First-principles data

When Tl3Al3P3Sb2As (space group P31m) is calculated with DFT-PBEsol, the formation energy referenced to the P3m1 phases of TlAlPAs and TlAlPSb is -3.363 meV per atom. When Tl3Al3P3SbAs2 (space group P31m) is calculated with HSE06+D3(BJ) (remark: doubtful: it includes the strain energy of another functional's geometry), the formation energy referenced to the P3m1 phases of TlAlPAs and TlAlPSb is -2.825 meV per atom. We ran PET-MAD-S 1.6 (machine-learned potential) on Tl2Al2P2SbAs (space group Pm) and found that its formation energy referenced to the P3m1 phases of TlAlPAs and TlAlPSb is 7.554 meV per atom. We ran PET-MAD-S 1.6 (machine-learned potential) on Tl4Al4P4Sb3As (space group P3m1) (remark: doubtful: the cell and its end members may not have kept one structure) and found that its formation energy referenced to the P3m1 phases of TlAlPAs and TlAlPSb is 5.666 meV per atom. When Tl4Al4P4SbAs3 (space group P3m1) is calculated with PBEsol+D3(BJ) (remark: doubtful: it includes the strain energy of another functional's geometry), the formation energy referenced to the P3m1 phases of TlAlPAs and TlAlPSb is 4.616 meV per atom.